DFT results

Formula; Space group; Case; Method; Remark; Result
Sc2ZrNiAu2Al3; Amm2, #38; (010) slab, 6.2 Å thick; GGA-PBEsol; -; density of states N(E) averaged over approximately EF ± 0.2 eV 0.989 states/eV per atom
Zr2WVC4; -; (11-20) film, ~8 Å thick, outermost Zr replaced by Hf; GGA-PBEsol; -; "mean distance to the closest neighbouring atom 2.078 Å; vertical height h between the lowest and highest atoms 6.497 Å; nearest-neighbour distance from a substitution site to the rest of the slab 2.159 Å"
D022 VPt3; I4/mmm, #139; Cu replacing Pt (Cu(Pt)) (site 2 of 2), on 1 of 24 sublattice sites; r2SCAN+rVV10; doubtful: it includes the strain energy of another functional's geometry; substitution energy 0.42 eV
Mg3Ag3Zn2; Immm, #71; (100) slab, 8.3 Å thick; r²SCAN; -; "mean distance to the closest neighbouring atom 2.682 Å; film thickness (nucleus to nucleus) 6.976 Å; minimum nearest-neighbour distance 2.580 Å"